First-principles data

příbramite (CuSbSe2) (space group Pnma, #62) by an optimally tuned hybrid with spin-orbit coupling → calculated VBM–CBM gap 1.12 eV; vs expt.: optical gap 1.05 eV
Cu2TiAl (space group Fm-3m) by r²SCAN → density 6.27 g/cm3, energy above the convex hull of competing phases -21 meV atom⁻¹, cohesion energy 4.35 eV per atom, DOS at the Fermi level 0.40 per eV per atom